crystal	space group	system	method	remark	result
Y-Ni-Sn compound Y2Ni3Sn5	Cmc2_1	-	r²SCAN	-	incompressibility 92 GPa
L10 CuNi	P4/mmm	-	r2SCAN, quasi-harmonic to first order	-	average linear CTE at room temperature (r2SCAN) 13.0 10⁻⁶/K; linear thermal expansivity α averaged from 300 K to 1000 K using the r2SCAN meta-GGA 14.0 10⁻⁶/K; r2SCAN-calculated mean Grüneisen constant at room temperature 1.99; isochoric temperature derivative of pressure at room temperature from r2SCAN 7.21 MPa/K
CuMg2InSe4 (copper magnesium indium selenide)	Cm	-	r2SCAN+rVV10	-	aa component of the lattice thermal conductivity tensor at room temperature (BTE with r2SCAN force constants) 4.03 W/mK; κph(300 K) parallel to b from the Peierls–Boltzmann equation at the r²SCAN level 4.60 W/mK; lattice thermal conductivity along [001] at room temperature obtained by solving the BTE with r2SCAN force constants 3.55 W/mK; MFP below which phonons contribute 50% of κ_lat at room temperature (r²SCAN, BTE) 61.3 nm; direction-averaged phonon thermal conductivity of the isotopically pure crystal at room temperature from the Boltzmann transport equation with r2SCAN 4.11 W/mK; fractional four-phonon contribution to the inverse lifetime of heat-carrying phonons at room temperature from Boltzmann transport theory at the r2SCAN level 16.6 %
(11-22)-oriented hexagonal Laves phase Cr2Ta surface	-	no spin	r²SCAN	-	γ_surf 3.52 J/m^2
LuGaO3	P63cm	-	r2SCANh	without LO-TO splitting	top zone-centre optical mode 733 cm^-1
MnAg2GeTe4	I-42m	-	r²SCAN	-	calculated Eg (direct) 0.26 eV
Sc3Se4	Cmmm	-	isotropic Eliashberg theory in r2SCAN	-	superconducting critical temperature Tc (isotropic Migdal–Eliashberg, r2SCAN, with any spin–orbit coupling correction) 0.0 K
Ba3SiO5	I4/mcm	-	r2SCAN+rVV10	-	volumetric mass density 5.83 g cm⁻³; decomposition energy ΔEd (compound minus competing phases) -9 meV atom⁻¹; E_coh per atom 6.07 eV per atom
YSc3O6	P21/m	-	r²SCAN	-	incompressibility 182 GPa
GeMoO4	C2/m	-	HSE06	-	calculated Eg (direct) 1.70 eV; volumetric mass density 6.38 g cm⁻³
ordered Mg0.2Cd0.8Se	I-4	-	AMSET without the carriers' screening of phonons (r2SCAN's bands fitted to HSE06's, with spin-orbit coupling)	-	μe (AMSET, 600 K) 108 cm²/(V s); (S²σ)_max (n-type, T = 600 K, AMSET) 3.6 μW/(cm K²); AMSET thermopower at n = 10¹⁹ cm⁻³ and T = 600 K -160 μV K⁻¹; ZT at optimal n-type doping (T = 600 K, assumed κL) 0.18; second-best-axis μn at 600 K computed with AMSET 108 cm²/(V s); polar optical phonon scattering rate of electrons in the pure crystal at 600 K 100.2 per ps
B2 CoFe	-	-	r²SCAN	-	principal plasma energy ratio ħω_p,mid/ħω_p,max 1; flat-surface solar absorptance 38 %; daylight transmittance at a film thickness of 10 nm 26 %; plasmonic quality factor −ε1/ε2 at 633 nm 0.02; R at 633 nm 53 %; ΔR between polarizations at 633 nm 0 points
(010)-oriented olivine-type ScLiSiO4 surface	-	-	r2SCAN+rVV10	-	ionization potential (IP) 6.74 eV
Cu-Au-Al compound Cu4Au3Al	P4/mmm	-	r²SCAN	-	incompressibility 155 GPa
Y-Ni-In compound YNiIn2	Cmcm	-	r2SCAN with the coupling to phonons	-	γ (r2SCAN) 4.77 mJ/(mol K²)
CaFe2O4-type La2BaO4	-	-	r²SCAN	-	r2SCAN phonon thermal conductivity κph in the direction of best heat conduction at room temperature 2.73 W/mK